First-principles data

formula, case, functional, change in potential energy ΔU at t = 13.95 fs [eV], change in potential energy ΔU at t = 27.15 fs [eV], change in potential energy ΔU at t = 42.55 fs [eV], change in potential energy ΔU at t = 57.95 fs [eV], change in potential energy ΔU at t = 77.75 fs [eV], change in potential energy ΔU at t = 104.15 fs [eV]
surface obtained by adding 10.7 H atoms per nm² to bare Mo(110), "recoil ejection of Mo from the surface, Mo launched straight out along the surface normal, E_recoil = 8.651 eV, 10×Mo-Mo + 3×Mo-H bonds, 1.06 Å under the highest atom, A = 0.84 nm², T = 0 K, one run", r2SCAN molecular dynamics, 1.12, 2.43, 3.60, 4.66, 5.79, 6.86